Computed values

Mo<sub>5</sub>Nb<sub>4</sub> (P-3m1, trigonal) was studied in HSE06, where its near-Fermi-level density of states (DOS, window half-width ≈ 0.4 eV) equals 0.472 states/eV per atom. Within PBEsol, Ge2Si5C (P3m1) is found to have a near-Fermi-level density of states (DOS, window half-width ≈ 0.4 eV) of 0.107 states/eV per atom. The neutral C vacancy (next to 3 Hf and 3 Zr) in C<sub>3</sub>Hf<sub>2</sub>Zr (C2/m, monoclinic) (simulation box of 24 atoms) was studied in HSE06, where its near-Fermi-level density of states (DOS, window half-width ≈ 0.4 eV) equals 0.159 states/eV per atom. Within PET-OMat-S (machine-learned potential), the neutral Al vacancy (site 2 of 5) in Al<sub>5</sub>As<sub>6</sub>In<sub>2</sub>Sb (Cm, monoclinic) (supercell size: 42 atoms, reference: pure elements) is found to have a defect formation enthalpy ΔH<sub>f</sub> of 3.55 eV. A substitutional As impurity at the Al site (next to 4 Al and 8 Ni) in Al<sub>3</sub>Ni<sub>5</sub> (Cmmm, orthorhombic) (on 1 of 12 sublattice sites) was studied in HISS, where its near-Fermi-level density of states (DOS, window half-width ≈ 0.4 eV) equals 0.328 states/eV per atom. Ag<sub>2</sub>LiMgSc<sub>4</sub> (Amm2, orthorhombic) was studied in r²SCAN, where its length of lattice vector a equals 4.878 Å, its unit cell dimension b equals 6.869 Å, its lattice constant c equals 9.951 Å, its mass per unit volume equals 4.251 g/cm³, its mean nearest-neighbor separation equals 2.938 Å and its mean interatomic distance between lithium and its 6 nearest neighbouring atoms equals 3.013 Å. the (10-10) Au<sub>2</sub>Cu<sub>3</sub>InSn<sub>6</sub> surface (P-3m1, trigonal) (film thickness 11.2 Å) was studied in HSE12, where its calculated VBM–CBM gap equals 0.00 eV. Ca6ZnAl (I4/mmm) was studied in PBEsol (remark: without LO-TO splitting), where its highest Γ-point phonon frequency equals 213 cm-1. A two-dimensional structure of AlInS<sub>3</sub> (C2/m, monoclinic) (layer number N = 1) was studied in HSE06+D3, where its mean nearest-neighbor separation equals 2.310 Å, its thickness d from the bottommost to the topmost atom equals 7.924 Å, its length of lattice vector a equals 3.674 Å and its unit cell dimension b equals 12.81 Å. the (111) F<sub>6</sub>K<sub>2</sub>Ni surface (Fm-3m, cubic) (film thickness 14.0 Å) was studied in PBEsol+U (remark: doubtful: it includes the strain energy of another functional's geometry), where its surface energy equals 0.13 J/m2. Within r²SCAN+SOC, the (010) AsSc<sub>4</sub>Te<sub>4</sub> surface (C2/m, monoclinic) (film thickness 8.0 Å) (remark: doubtful: it includes the strain energy of another functional's geometry) is found to have a surface energy of 0.80 J/m2. The neutral Sc vacancy (14-fold site) in Pt<sub>2</sub>RuSc<sub>3</sub> (P4/mmm, tetragonal) (supercell size: 24 atoms, reference: pure elements) was studied in r²SCAN (remark: doubtful), where its defect formation enthalpy ΔH<sub>f</sub> equals 3.72 eV. A sheet of NbW2MoS8 (Pm) (2 layers) was studied in LDA, where its near-Fermi-level density of states (DOS, window half-width ≈ 0.2 eV) equals 0.293 states/eV per atom. Within SG4, Cs2La2SeSTe2 (Pm) is found to have an energy of mixing ΔE<sub>mix</sub> (reference states: LaCsSeTe and LaCsSTe, both in space group R3m) of 1.410 meV atom⁻¹. Neutral H in an interstitial position in C<sub>2</sub>Ge<sub>6</sub>Si<sub>5</sub>Sn<sub>3</sub> (P1, triclinic) (supercell size: 32 atoms, reference: pure elements) was studied in LAK (remark: doubtful: it includes the strain energy of another functional's geometry), where its defect formation enthalpy ΔH<sub>f</sub> equals -0.80 eV. Al<sub>3</sub>Ca<sub>2</sub>Cu<sub>7</sub> (P2/m, monoclinic) was studied in LDA, where its near-Fermi-level density of states (DOS, window half-width ≈ 0.4 eV) equals 0.435 states/eV per atom. Within PET-MAD-S 1.6 (machine-learned potential), BrLiO<sub>2</sub>Po (P2<sub>1</sub>/m, monoclinic) is found to have a K<sub>0</sub> of 41 GPa. the (110) AgPtY<sub>2</sub> surface (P4/mmm, tetragonal) (film thickness 9.9 Å) was studied in SCAN+rVV10, where its vacuum work function equals 3.31 eV. Within r²SCAN+D3(BJ), HfS<sub>6</sub>Se<sub>2</sub>Zr<sub>3</sub> (P1, triclinic) is found to have a calculated widest DOS gap near the Fermi level E<sub>F</sub> of 0.782 eV and a calculated HOMO-LUMO energy gap ΔE<sub>HL</sub> of 0.782 eV. Within r²SCAN, the (101) surface of WFe5Al4 (P4/mmm) (8.5 Å film) (remark: doubtful: the cell isn't fully relaxed) is found to have a vacuum work function of 4.17 eV. A two-dimensional structure of InSbTe<sub>3</sub> (Pnma, orthorhombic) (2 layers thick) was studied in BEEF-vdW, where its m<sub>e</sub>* equals 0.32 m_0. Nb<sub>3</sub>O<sub>10</sub>V (P1, triclinic) was studied in HSE06, where its formation enthalpy equals -2.69 eV/atom. the (100) PRuSr surface (P4/nmm, tetragonal) (film thickness 4.0 Å) was studied in r²SCAN, where its mean nearest-neighbor separation equals 2.516 Å, its slab thickness between the outermost nuclei equals 2.656 Å and its shortest nearest-neighbor distance equals 2.238 Å. A substitutional Al impurity at the Zn site (site 1 of 2) in HgTe<sub>4</sub>Zn<sub>3</sub> (Pmm2, orthorhombic) (on 1 of 12 sublattice sites) was studied in r²SCAN, where its length of lattice vector a equals 4.386 Å, its unit cell dimension b equals 8.815 Å, its lattice constant c equals 6.307 Å, its mean dopant-site bond length (CN = 4) equals 2.654 Å and its relative variation of the volume per atom equals 1.197 %. Within rVV10, a two-dimensional structure of S<sub>3</sub>Sb<sub>2</sub> (P2<sub>1</sub>/c, monoclinic) (4 layers thick) is found to have an energy of cleavage of 0.47 J/m2. Within optB86b-vdW, a two-dimensional structure of PtS<sub>9</sub>SeSn<sub>4</sub> (Cm, monoclinic) (2 layers thick) is found to have a calculated VBM–CBM gap of 1.39 eV. the (001) PtV<sub>2</sub> surface (Fmmm, orthorhombic) (film thickness 5.9 Å) was studied in LDA (remark: doubtful: it includes the strain energy of another functional's geometry), where its surface energy equals 3.60 J/m2. Cd<sub>2</sub>Hg<sub>2</sub>Se<sub>3</sub>Te (P1, triclinic) was studied in r²SCAN, where its length of lattice vector a equals 4.433 Å, its unit cell dimension b equals 7.660 Å and its lattice constant c equals 7.662 Å. Within PBEsol, a neutral Ti-on-Ga antisite (next to 1 Cu, 3 Ga and 7 Ti) in CuGa<sub>3</sub>Ti<sub>3</sub> (C2/m, monoclinic) (supercell size: 42 atoms, reference: pure elements) is found to have a defect formation enthalpy ΔH<sub>f</sub> of 1.43 eV. Within HSE06+D3(BJ), a two-dimensional structure of S<sub>6</sub>Se<sub>4</sub>Sn<sub>3</sub>Ti<sub>2</sub> (C2/m, monoclinic) (2 layers thick) is found to have a calculated VBM–CBM gap of 0.00 eV. Ir2ZnAl (Fm-3m) was studied in PET-OMat-S (machine-learned potential), where its formation enthalpy equals -0.58 eV/atom. Within PBEsol, Ag<sub>2</sub>CaGa (R-3m, rhombohedral) is found to have a near-Fermi-level density of states (DOS, window half-width ≈ 0.2 eV) of 0.375 states/eV per atom and an average Fermi velocity of 8.632 10⁵ m/s.